Calculated properties

| Crystal | Symmetry | System | Theory | Remark | Surface energy per unit area [J/m2] |
|---|---|---|---|---|---|
| CuAl2PN4 | Pmn21 | (110) surface | DFT (r2SCAN) | - | 1.81 |
| Nd2ZrVO6 | P21/c | (10-1) surface | DFT (r2SCAN) | - | 1.48 |
| BaTiS$_{3}$ | Pnma | (0 1 1) facet | DFT (r2SCAN) | - | 0.31 |
| Y4BiO4I | Cmmm | (100) surface | DFT (r2SCAN) | - | 0.70 |
| FeCoSi | P$\bar{6}$2m | (10$\bar{1}$1) facet | DFT (r2SCAN) | - | 2.28 |
| BaTaO$_{3}$ | Pm$\bar{3}$m | (1 1 1) facet | DFT (PBEsol) | - | 1.60 |
| NaFeCr$_{4}$S$_{8}$ | F$\bar{4}$3m | (1 0 0) facet | DFT (r2SCAN) | - | 0.49 |
| Tl2Sb2SeS3 | P-1 | (20-1) surface | r2SCAN+rVV10 | perhaps lowered by a distortion | 0.27 |
| AsCl5 | P4/nmm | (111) surface | r2SCAN+rVV10 | perhaps lowered by a distortion | 0.12 |
| SrMn$_{2}$GaGe | I4mm | (0 0 1) facet | DFT (r2SCAN) | - | 1.16 |
| CaFe$_{15}$As$_{32}$ | C2/m | (2 0 $\bar{1}$) facet | DFT (r2SCAN) | - | 0.96 |
| Mn$_{3}$Ti$_{2}$TcO$_{9}$ | P3c1 | (10$\bar{1}$0) facet | r2SCAN+U | - | 1.37 |
| MoMnC | P2/m | (1 1 0) facet | DFT (r2SCAN) | - | 2.13 |
| NaCaBiO$_{4}$ | Imma | (1 1 2) facet | DFT (r2SCAN) | may be polar | 1.00 |
| PtMoO5 | P21/c | (10-3) surface | DFT (r2SCAN) | - | 0.96 |
| MgSc$_{2}$WO$_{4}$N$_{2}$ | P1 | (1 2 1) facet | DFT (r2SCAN) | - | 1.37 |
| ScIrZnGa | F$\bar{4}$3m | (1 0 0) facet | DFT (r2SCAN) | - | 1.21 |
| B1 PbS | - | (1 1 0) facet | r2SCAN+rVV10 | - | 0.47 |
| AgGe$_{4}$As$_{3}$ | P$\bar{4}$3m | (2 2 1) facet | DFT (r2SCAN) | - | 0.40 |
| BaCr4O6 | P4/mmm | (210) surface | DFT (r2SCAN) | - | 1.20 |
| LaMoO$_{3}$ | Pnma | (1 2 1) facet | r2SCAN+U | - | 1.46 |
| LaGaAl | P$\bar{6}$m2 | (0001) facet | DFT (r2SCAN) | - | 1.32 |
| Li$_3$Mn$_2$N$_6$YZr$_2$ | Pc | (20-1) surface plane | DFT (r2SCAN) | may be polar | 1.05 |
| CoZn2Sn | P42/mnm | (112) surface, no spin | r2SCAN+rVV10 | - | 1.36 |